According to r²SCAN+rVV10, a (011) slab of orthorhombic Sr$_2$CaAs$_2$ (No. 72) has a γ$_{surf}$ of 0.77 J/m2.
At the r²SCAN with the gap of HSE06, with independent particles level, monoclinic MgTeO$_4$ (No. 13) shows a maximum principal long-wavelength index of refraction of 1.89 and an oscillator energy in the single-oscillator model of refractive index dispersion of 10.0 eV.
According to DFT-r2SCAN, a (110) slab of defect spinel Zn$_2$Ti$_3$O$_8$ has a γ$_{surf}$ of 0.76 J/m2.
According to DFT-r2SCAN, a (210) slab of orthorhombic NbCoB$_2$ (No. 62) has a γ$_{surf}$ of 2.71 J/m2.
At the DFT-r2SCAN level, monoclinic YO(OH) shows a volumetric mass density of 4.58 g/cc, an energy above the convex hull of competing phases of -24 meV/atom and an atomization energy per atom of 5.89 eV atom⁻¹.
According to r²SCAN+rVV10, orthorhombic Zr$_2$Se (No. 58) has a calculated band-gap energy of 0.00 eV.
According to DFT-r2SCAN, the (111) surface of Sc2Ni4Ga3 (Cmce) (no spin) has a γ$_{surf}$ of 1.63 J/m2.
At the DFT-r2SCAN level, cubic LiSc$_2$Ir (No. 225) shows a formation enthalpy of -0.70 eV atom⁻¹.
According to DFT-r2SCAN, triclinic Sr$_2$Bi$_3$Nb$_3$O$_{14}$ (No. 2) has a volumetric mass density of 6.32 g/cc, an energy above the convex hull of competing phases of 67 meV/atom and an atomization energy per atom of 5.63 eV atom⁻¹.
At the DFT-r2SCAN level, orthorhombic LuAlB$_4$ (No. 55) shows a formation enthalpy of -0.54 eV atom⁻¹.
According to HSEsol, of the electrons alone, at long wavelengths, tetragonal Tl$_2$SeBr$_6$ (No. 87) has a birefringence δ of 0.000 and a refractive index of 2.337.
According to DFT-r2SCAN, a (100) slab of tetragonal BaLaCuO$_2$(BO$_3$) (No. 100) has an E$_{vac}$ − E$_{VBM}$ of 5.40 eV.
According to DFT-r2SCAN, tetragonal ThAu$_2$Si$_2$ (No. 139) has a magnetic moment per atom of 0.00 μB/atom.
According to DFT-r2SCAN, a (100) slab of cubic Ti$_3$NbC$_4$ (No. 221) has a γ$_{surf}$ of 1.69 J/m2.
At the DFT-r2SCAN level, ZrTa2N4 (C2/m) shows a magnetic moment per atom of 0.00 μB/atom.
According to DFT-r2SCAN, orthorhombic ZrTi$_3$N$_4$ (No. 65) has a volumetric mass density of 5.94 g/cc, an energy above the convex hull of competing phases of 53 meV/atom, an atomization energy per atom of 6.75 eV atom⁻¹ and a DOS at E$_F$ of 0.42 per eV per atom.
At the HSE06 with independent particles, at long wavelengths level, orthorhombic Sr₃PuN₄ (Fmm2, no. 42) shows a HSE06 independent-particle birefringence in the long-wavelength limit of 0.170 and a long-wavelength refractive index (HSE06-IPA) of 2.49.
At the r²SCAN, harmonic level, Nb3P (I-4) shows a r2SCAN frequency of the lowest optical mode at Γ (negative values denote imaginary frequencies) of 95 cm-1, a r2SCAN maximum zone-center phonon frequency without the nonanalytic correction of 383 cm-1, a DFT (r2SCAN) frequency of the lowest-lying period-doubling lattice mode (imaginary taken as negative) of 56 cm-1, a phonon ω$_{min}$ (r2SCAN, negative if imaginary, else 0) of 0 cm-1, a highest frequency in the r²SCAN phonon dispersion of 384 cm-1 and a ⟨ω$_{ph}$⟩ (r2SCAN) of 209 cm-1.
At the DFT-r2SCAN level, tetragonal Zr$_3$InH$_2$ (No. 123) shows a formation enthalpy of -0.40 eV atom⁻¹.
According to DFT-r2SCAN, tetragonal AgCd$_2$AlTe$_4$ (No. 82) has a magnetic moment per atom of 0.00 μB/atom.
At the DFT-r2SCAN level, orthorhombic Sc$_2$TaOs$_3$ (No. 65) shows a bulk modulus of 217 GPa.
At the DFT-r2SCAN level, a (01$\bar{1}$2) slab of rhombohedral MgAg$_3$In$_3$ (No. 148) shows a vacuum work function of 3.91 eV.
At the DFT-r2SCAN level, rhombohedral Ti$_3$VC$_3$N (No. 160) (spin-orbit: if heavy) shows an electrical resistivity of a square nanowire 8 nm wide at 300 K (r2SCAN, with any SOC correction) of 49.6 μΩ-cm.
At the r²SCAN+rVV10 level, the (11-1) surface of Au2S3 (C2) shows a γ$_{surf}$ of 0.25 J/m2.